First-principles data

crystal  system  theory  remark  result
P4/mmm TaRu(111) on top of Fdd2 Au2O3(110)  -  r²SCAN+rVV10 with HSE06 band edges  this method failed a lab check: a barrier's change between two metals on one substrate  electron barrier 1.01 eV; hole barrier 1.50 eV
CuPd(110)/SiO2(001) (α-cristobalite type) stack  -  r²SCAN+rVV10 with HSE06 band edges  -  electron barrier 3.64 eV
diamond(100) with a HfCo overlayer  -  r²SCAN with HSE06 band edges  this method failed its lab check  electron barrier 4.40 eV; hole barrier 0.89 eV
P-3m1 Sc2C(0001) on top of P-4m2 InGaAs2(112) [zincblende (110)]  -  r²SCAN+rVV10 with HSE06 band edges  this method failed a lab check: a barrier's change between two metals on one substrate  electron barrier -0.08 eV; hole barrier 0.64 eV
amorphous Ti0.8B0.2O1.9 on GaN  -  r²SCAN with hybrid band edges  a learned potential made the glass; this method failed a lab check: barrier for electrons  electron barrier 0.844 eV
interfacial Bi occupying the Si site in the C54-TiSi2(010)/Si(001) contact  1.35×10¹⁴/cm²  HSE06  an idealized interface; the same calculation in r2SCAN failed its lab check  electron barrier 0.28 eV; hole barrier 0.87 eV
SiGe(110) with a VPt2 overlayer  -  r²SCAN with HSE06 band edges  this method failed its lab check  electron barrier 0.93 eV; hole barrier 0.11 eV
ML α-In2Se3 (tetrahedral In down) on a VS2 electrode  -  r²SCAN+rVV10 with HSE06 band edges  this method failed a lab check: a barrier's change between two contacts, against spectra  electron barrier 1.292 eV; hole barrier 0.246 eV
AlGaN2(0001) with a NbNi3 overlayer  -  r²SCAN with HSE06 band edges  this method failed its lab check  electron barrier 1.82 eV; hole barrier 2.37 eV
P4/nmm ZrS(001) on top of R-3m BaTiF6(10-10)  -  r²SCAN+rVV10 with HSE06 band edges  this method failed a lab check: a barrier's change between two metals on one substrate  electron barrier 0.56 eV; hole barrier 6.07 eV
4H-SiC(0001) with a MoP overlayer  -  r²SCAN with HSE06 band edges  this method failed its lab check  electron barrier 0.19 eV; hole barrier 2.95 eV
ScSe on c-BN(001)  -  r²SCAN with HSE06 band edges  this method failed its lab check  electron barrier 3.51 eV; hole barrier 2.27 eV
Fd-3m YPt2(110) on Fm-3m Cs2ZrCl6(110)  -  r²SCAN+rVV10 with HSE06 band edges  this method failed a lab check: a barrier's change between two metals on one substrate  electron barrier 0.34 eV; hole barrier 4.58 eV
ZrAl3 on AlN(000-1)  -  r²SCAN with HSE06 band edges  this method failed its lab check  electron barrier 2.00 eV; hole barrier 3.60 eV
YAu on AlN(0001)  -  r²SCAN with HSE06 band edges  this method failed its lab check  electron barrier 2.74 eV; hole barrier 2.87 eV
Mo(110)/Zr-terminated orthorhombic perovskite-type SrZrO3(101) stack  -  r²SCAN+rVV10 with HSE06 band edges  -  electron barrier 1.56 eV
SiGe(110) with a Pd2Si overlayer  -  r²SCAN with HSE06 band edges  -  electron barrier 0.76 eV; hole barrier 0.27 eV
P63/mmc Ti2AlC(0001) on top of I-42m Cu2CdSiTe4(103)  -  r²SCAN+rVV10 with HSE06 band edges  this method failed a lab check: a barrier's change between two metals on one substrate  electron barrier 0.67 eV; hole barrier 0.47 eV
a-Ti0.9Hf0.1O1.45N0.36/4H-SiC  -  r²SCAN with hybrid band edges  a learned potential made the glass; this method failed a lab check: barrier for electrons  electron barrier -0.756 eV
ZnO(0001) with a NbNi3 overlayer  -  r²SCAN with HSE06 band edges  this method failed its lab check  electron barrier -0.38 eV; hole barrier 2.88 eV
Pnma HfSi(001) on top of P-1 CaGe2O5(100)  -  r²SCAN+rVV10 with HSE06 band edges  this method failed a lab check: a barrier's change between two metals on one substrate  electron barrier 1.04 eV; hole barrier 3.63 eV
K(110) on BN(0001) (layered boron nitride structure)  -  r²SCAN+rVV10 with HSE06 band edges  -  electron barrier 1.17 eV
β-Ga2O3(001) with a ScZn overlayer  -  r²SCAN with HSE06 band edges  this method failed its lab check  electron barrier -0.10 eV; hole barrier 4.29 eV
Ag(001)/paratellurite-type TeO2(101) stack  -  r²SCAN+rVV10 with HSE06 band edges  -  electron barrier 1.32 eV